Calculated properties

Crystal  Symmetry  System  Theory  E<sub>f</sub> [eV atom⁻¹]
Al2Si5O13  C2  -  r²SCAN+D4  -3.0
P<sub>2</sub>H<sub>3</sub>I<sub>3</sub>  Cm  -  rev-vdW-DF2  0.0
MnBaON  Cmcm  -  r²SCAN  -1.6
Ta11W3Pt2S2  P4mm  -  r²SCAN+rVV10  -0.4
Mg4P2Te  Fd-3m  -  r²SCAN  -0.9
CeRh  Cmcm  -  PBE  -0.7
U2Pt2In  P4/mbm  -  r²SCAN  -0.8
tetragonal YbLiF<sub>4</sub>  -  -  r²SCAN+rVV10  -3.9
K5Na2O2F3  I4/mmm  -  r²SCAN  -2.1
CdGaAlS4  P222  -  HSEsol  -0.9
Ni<sub>4</sub>TaHf  P4/mmm  -  r²SCAN  -0.4
CaLi<sub>4</sub>As<sub>2</sub>  P6<sub>3</sub>/mmc  -  r²SCAN  -1.0
Zr<sub>2</sub>NaS<sub>4</sub>  R-3m  -  r²SCAN+rVV10  -1.8
W<sub>2</sub>Ba<sub>3</sub>O<sub>9</sub>  R-3c  -  r²SCAN  -2.9
Rb2CaTa2O7  I4/mmm  -  r²SCAN+rVV10  -3.0
Be<sub>6</sub>CuMn<sub>2</sub>  P-3m1  ISPIN = 1  r²SCAN  0.0
NiCsI<sub>3</sub>  P6<sub>3</sub>/mmc  -  PBE  -0.7
ThCr2Si2-type Ir<sub>2</sub>LaSi<sub>2</sub>  -  -  PBE  -1.0
NiTaAs<sub>2</sub>  Pnma  -  r²SCAN  -0.5
LaSbAs  P4/nmm  -  r²SCAN+rVV10  -1.0
K2LiScF6  P-3m1  -  HSE06  -3.4
Ruddlesden-Popper Co<sub>2</sub>Sr<sub>3</sub>O<sub>7</sub>  -  -  r²SCAN+U  -2.1
CaCdZnN2  P3m1  -  r²SCAN  -0.3
Co3Te2Se2  C2/m  -  r²SCAN+rVV10  -0.2
BiCuLaSb  P4/nmm  -  r²SCAN  -0.8
LiCuNb2Se4  Pnnm  -  r²SCAN+rVV10  -0.9
In2PS  Amm2  -  r²SCAN  -0.5
MgSiO<sub>4</sub>H<sub>2</sub>  Pm  -  r²SCAN+rVV10  -2.3
o-B<sub>6</sub>Se  -  -  r²SCAN+rVV10  -0.2
V<sub>2</sub>CoO<sub>6</sub>  I4/mmm  -  r²SCAN  -2.2
Ti8Mo3Rh5  Pm-3m  -  r²SCAN  -0.7
Hf<sub>2</sub>CuNaSe<sub>5</sub>  Cmcm  -  PBE  -1.2